First-principles data

α-cristobalite SiO2(101) with a single-silanol density of 4.9 nm⁻², band of the symmetric Ge-O stretch of OH bonded to Ge (one mode per cell) at the reacting site before the step Ge-O-H* + HfCl4 → Ge-O-HfCl3* + HCl (earlier: GeCl4 binds at O-H and loses Cl as HCl, then H2O replaces the grafted group's Cl with OH, releasing HCl (three times)), 1.6 nm² cell
functional: PBEsol
remark: not checked against measurements; less sure, as it couples to atoms that were held
IR intensity per cell with the field normal to the surface: 0.1 km/mol